According to OFR2, TiLi (space group #129) has a formation energy per atom of 0.1 eV per atom.